Calculated properties

Calculations on HfFe6Ga6 (space group Immm, orthorhombic) with r²SCAN yield a bulk modulus of 137 GPa.
With r2SCAN, at 300 K with vibrations, we obtain for Nb5Ge3B (space group P63/mcm, hexagonal) a volume at 300 K with vibrations by r2SCAN of 15.49 Å³ per atom.
Calculations on NaZn2GaTe4 (space group I-42m, tetragonal) with r2SCANh yield a computed least direct gap of 2.02 eV, a density of 4.90 g/cm³ and an energy above competing phases of 48 meV/atom.
With Boltzmann equation in the hybrid HSE06, we obtain for BaSrCoN2 (space group C2/m, monoclinic) (temperature: 300) (remark: without scattering by spins, k-mesh untested) a mean lattice thermal conductivity at 300 K by the Boltzmann equation in HSE06 of 3.38 W/(m K), a lattice thermal conductivity in its worst direction at 300 K by the Boltzmann equation in HSE06 of 2.55 W/(m K) and a ratio of the best direction's lattice thermal conductivity to the worst's at 300 K by the Boltzmann equation in HSE06 of 1.60.
With r2SCAN, for the best-conducting or the mean polarisation, we obtain for Co4Al3Ge (space group Pmmm, orthorhombic) (remark: above a zero of ε1 at 1.53 eV that is too damped to count) an energy of the lowest plasmon for the best-conducting or the mean polarisation of 20.62 eV.
Calculations on Ni2PtGa (space group P4/mmm) with r2SCAN, with independent particles yield a film's extinction coefficient k at 365 nm of 2.64 and a film's refractive index n at 365 nm of 1.87.
Calculations on CdI2-type ytterbium diiodide with HSE yield a computed least direct gap of 3.27 eV.
Calculations on yttrium vanadate (space group I41/amd, tetragonal) with Boltzmann equation in r2SCAN yield a share of the lattice thermal conductivity that is tunnelling between modes at 300 K by the Boltzmann equation in r2SCAN of 5.00 %, a ratio of the best direction's lattice thermal conductivity to the worst's at 300 K by the Boltzmann equation in r2SCAN of 1.42, a lattice thermal conductivity in its worst direction at 300 K by the Boltzmann equation in r2SCAN of 8.07 W/(m K), a mean width of the phonons, as a share of their frequency, at 300 K by the Boltzmann equation in r2SCAN of 1.90 % and a mean lattice thermal conductivity in r2SCAN at 300 K of 9.2 W/(m K). Experimentally, it has a thermal conductivity of 9.5 W/(m K) (single crystal, along c, undoped, approximate literature average).
Calculations on the (11-20) face of Ta5Al3B (space group P63/mcm, hexagonal) with r²SCAN yield a surface energy of 2.62 J/m2.
With r²SCAN, we obtain for Ba2Lu2O5 (space group Ima2, orthorhombic) a density of 7.25 g/cm³, an energy above competing phases of 39 meV/atom and a cohesive energy of 6.32 eV/atom.
With r²SCAN, we obtain for BaCu3As2 (space group C2/m) a volume of 19.4 Å³/atom.
With r2SCAN+rVV10 with the gap of HSE06, with independent particles, we obtain for Pb2YSbO6 (space group C2/c, monoclinic) (gap: HSE06, wavelength: 365, pitch: 164, height: 252) a film's refractive index n at 365 nm of 2.47 and a film's extinction coefficient k at 365 nm of 0.00.
Calculations on ilmenite cadmium metatitanate (space group R-3, rhombohedral) with Boltzmann equation in the hybrid HSE06 yield a share of the lattice thermal conductivity that is tunnelling between modes at 300 K by the Boltzmann equation in HSE06 of 8.00 %, a ratio of the best direction's lattice thermal conductivity to the worst's at 300 K by the Boltzmann equation in HSE06 of 1.20, a lattice thermal conductivity in HSE06 at 300 K in the worst direction of 4.90 W/(m K), a mean width of the phonons, as a share of their frequency, at 300 K by the Boltzmann equation in HSE06 of 3.20 % and a mean lattice thermal conductivity at 300 K by the Boltzmann equation in HSE06 of 5.59 W/(m K).
With rev-vdW-DF2, we obtain for 3R-niobium(IV) selenide a density of 6.36 g/cm³, an energy above competing phases of 5 meV/atom and a states at Fermi level of 0.96 per eV per atom. In experiments on NbSe2 (2H, P63/mmc), the density is 6.3 g/cm³.
With G0W0 with the Bethe-Salpeter equation (from r2SCAN), we obtain for Ba4ZrTi3O12 (space group I4mm, tetragonal) a computed optical gap by G0W0 and the Bethe-Salpeter equation of 3.32 eV and a computed binding energy of the exciton that the optical gap counts of 0.48 eV.
With Boltzmann equation in r2SCAN+rVV10, with S's mass set to 79, we obtain for MgIn2Se2S2 (space group R-3m, rhombohedral) (temperature: 300, grain: 50, mass of: S, mass: 79.0) a mean lattice thermal conductivity in grains of 50 nm at 300 K by the Boltzmann equation in r2SCAN, with one element's mass changed of 3.23 W/(m K).
With r2SCAN+D4, we obtain for joséite-A (Bi4TeS2) an energy of formation of -0.22 eV/atom.
With phonons at Γ and the response to a field (r2SCAN), we obtain for hexagonal antiperovskite Ba3BiN a static permittivity, as AMSET was given it of 34.5 and a polar phonon's effective energy of 21 meV.
With r²SCAN, we obtain for Cu2InBSe4 (space group I-4, tetragonal) a share of the positive part of the expansion at 300 K that modes with a negative Grüneisen parameter cancel, by r2SCAN of 3 %, a mean linear thermal expansion at 300 K in the full quasi-harmonic approximation by r2SCAN of 11.2 10⁻⁶/K, a highest thermal expansion in any direction at 300 K by r2SCAN of 14.3 10⁻⁶/K, a lowest thermal expansion in any direction at 300 K by r2SCAN of 3.0 10⁻⁶/K and a thermal expansion along the least expanding axis at 300 K by r2SCAN of 3.0 10⁻⁶/K.
With r2SCAN+rVV10, we obtain for Cu2HgSnTe3Se (space group Cm, monoclinic) a volume of 28.3 Å³/atom.
Calculations on CoSnF6 (space group R-3, rhombohedral) with Meep, on r2SCAN with the gap of HSE06 yield a wire-grid extinction ratio at 365 nm of 0.0 dB and a wire-grid transmittance at 365 nm of 97 %.
With strained cells' levels (r2SCAN, without spin-orbit coupling), we obtain for chalcopyrite zinc tin diarsenide (temperature: 300, bands: hse06, carriers: electrons, doping: 19) an electrons' deformation potential of 6.5 eV.
Calculations on Cs2TaCl4F2 (space group C2/m, monoclinic) with r2SCAN+rVV10 yield a largest atomic moment of 0.34 μB, a magnetisation of 0.00 T and a lead of parallel spins over the best other order of -4 meV per magnetic atom.
Calculations on CuIn3Se5 (space group P1, triclinic) with r2SCAN+rVV10 yield a bulk modulus of 38 GPa.
With r²SCAN, we obtain for HfNi5 (space group F-43m) a volume of 12.0 Å³/atom.
Calculations on ZrTa2N (space group P4/nmm) with r2SCAN+rVV10 yield a spin polarisation of the current, negative for the minority spin of 0.00 %, a root-mean-square Fermi velocity of 4.47 10⁵ m/s, a lowest plasma frequency of any direction of 3.85 eV, a resistivity times mean free path of 11.4 10⁻¹⁶ Ω m², a resistivity times mean free path, along the best axis of 10.3 10⁻¹⁶ Ω m² and a resistivity times mean free path, along the worst axis of 14.5 10⁻¹⁶ Ω m².
Calculations on hexagonal Bi2Ge2Te5 (space group P-3m1, trigonal) with r2SCAN+D4 yield a volume of 31.3 Å³/atom.
With strained cells' levels (r2SCAN, without spin-orbit coupling), we obtain for rucklidgeite (PbBi2Te4) (space group R-3m, rhombohedral) (temperature: 600, bands: hse06, carriers: holes, doping: 19) a holes' deformation potential of 3.5 eV.
Calculations on Fe3Al2Si4 (space group Cmcm, orthorhombic) with r²SCAN yield a shear modulus of 125 GPa and a Young's modulus of 308 GPa.
Calculations on the (11-20) surface of HgCd4Se5 (space group R3m) with r2SCAN+rVV10 yield a surface energy of 0.44 J/m2.
Calculations on protactinium diphosphide (space group P4/nmm, tetragonal) with r2SCAN+rVV10 yield an energy of formation of -1.17 eV/atom.
Calculations on BaBe2P2 (space group I4/mmm, tetragonal) with r2SCAN+rVV10 yield a volume of 18.0 Å³/atom.